First-principles data

r2SCAN+rVV10 predicts that O4TaTi(010) surface (Cmmm) (13.5 Å thick film) (remark: doubtful: it includes the strain energy of another functional's geometry) has a surface energy of 0.81 J/m2.

PET-MAD-S 1.6 (machine-learned potential) gives K2S3(100) surface (Cmc21) (3.7 Å thick film) a surface energy of 0.33 J/m2.